r2SCAN+rVV10 predicts that the (112) surface of BiOS in I4/mmm has a surface energy of 0.65 J m⁻². HSE predicts that silver chromate in Pnma, orthorhombic has an E_form of -0.90 eV/atom. In the lab, Ag2CrO4 (Pnma) shows a formation enthalpy of -712 kJ/mol (298 K). RPBE predicts that B19 IrW (001) has a RPBE E_ads(H2O, molecular) of -0.13 eV. r²SCAN gives thorium monosilicide in Pnma, orthorhombic a density ρ of 8.86 g/cm³, a signed distance to the hull of all other phases (positive above) of -29 meV atom⁻¹, a cohesive energy of the solid of 6.02 eV/atom and a density of states at the Fermi level of 0.55 per eV per atom. As measured, it has a density of 9.03 g/cm³. r²SCAN gives Lu7HfW11SbO48 in P1 a K_0 of 92 GPa. r²SCAN predicts that Nd3Os4Si12Sr (301) in Imm2, orthorhombic has a surface energy of 1.51 J m⁻². r2SCAN+rVV10 gives PdGaF7 in C2/c a K_0 of 37 GPa. HSE gives C8P4N12S8 in P-1 a calculated band gap of 4.37 eV. r²SCAN gives HfMn4O24Sc3Ti8 in R3, rhombohedral (remark: the magnetic order is undecided) a maximum on-site magnetic moment of 4.09 μB, a magnetization of 0.40 T, an abs(P(E_F)) of 100 % and a min(E_non-FM) − E_FM of 1 meV per magnetic atom. GGA-PBEsol predicts that silver in C2/m, monoclinic has a weighted surface energy γ̄ (Wulff shape) of 0.79 J m⁻², a percentage area of the main crystallographic form in the equilibrium habit of 37 %, a flatness of the crystal's equilibrium form of 1.45, an elongation of the equilibrium crystal habit of 1.13, an ECS sphericity of 0.88 and a 5 nm particle formation energy of 0.194 eV/atom. As measured, Ag (Fm-3m) has a mean surface energy of 1.14 J/m² (crystal-vapour). r2SCAN+rVV10 gives Mg3In2SnTe8 in P-4 an E_form of -0.59 eV/atom. r²SCAN predicts that HfO4Sn (101) in P21212, orthorhombic has a surface energy of 1.60 J m⁻².